Computed values

The reaction SiMe3(OMe) → SiMe3* + OMe* (with further changes of bonds; SiMe3(OMe) = methoxytrimethylsilane) on amorphous HfO<sub>2</sub> with 6.7 OH per 100 Å² of surface (1.19 nm² periodic slab model) was studied in r2SCAN+rVV10 (remark: one patch of a glass that a learned potential made), where its Bader charge of the reacting Hf atom at the transition state equals 2.75 e and its Bader charge of the reacting Si atom at the transition state equals 3.03 e.
Within r2SCAN+rVV10, the reaction HfCl4 → HfCl3* + Cl* on bare Ru(10-10) (0.92 nm² cell) (remark: r2SCAN+rVV10's magnetism here may be an artefact) is found to have a Bader charge of the reacting Hf atom at the transition state of 1.99 e and a Bader charge of the reacting Cl atom at the transition state of -0.55 e.
The reaction O-H* + HfCp2Cl2 → O-Hf(C5H5)Cl2* + CpH (HfCp2Cl2 = dichlorobis(cyclopentadienyl)hafnium) on amorphous SiO<sub>2</sub> with 4.1 OH per 100 Å² of surface (1.45 nm² periodic slab model) was studied in r2SCAN+rVV10 (remark: one patch of a glass that a learned potential made; the slab has a lower form), where its Bader charge of the reacting Hf atom at the transition state equals 2.42 e.
Within r2SCAN+rVV10, the ligand transfer F* + Hhfac → hfac* + HF, which hands hfac to the added Hf atom (originally bonded to 6 F) on (100) surface of HfF<sub>4</sub> with one extra HfF<sub>4</sub> unit (in-plane supercell area: 1.52 nm2) is found to have a Bader charge of the reacting Hf atom at the transition state of 2.90 e, a Bader charge of the reacting F atom at the transition state of -0.75 e and a Bader charge of the reacting H atom at the transition state of 0.78 e.
The reaction HfCp(NMe2)3 → Hf(C5H5)(NMe2)2* + NMe2* (HfCp(NMe2)3 = (cyclopentadienyl)tris(dimethylamido)hafnium) at a full inhibitor layer of 3-hexyne (bound by hexyne → C6H9* + ½ H2; 2.7 per nm²), less one molecule per cell, on clean Cu(111) surface (1.48 nm² periodic slab model) was studied in r2SCAN+rVV10 (remark: an unconfirmed saddle; the inhibitors move aside, over an unknown barrier), where its Bader charge of the reacting Hf atom at the transition state equals 2.23 e and its Bader charge of the reacting N atom at the transition state equals -1.12 e.